{"formula": "RbKTe", "sg": "F-43m", "xc": "GGA-PBEsol", "conduction-band effective mass [m_0]": 0.29}
{"formula": "magnesium gallium selenide", "sg": "P-42m", "xc": "PBEsol+D3(BJ)-ATM", "incompressibility [GPa]": 44}